Computed values

Rb2ZrCl2I4 (001) [C2/m, No. 12], 6.4 Å thick film by GGA-PBEsol → computed band gap 1.95 eV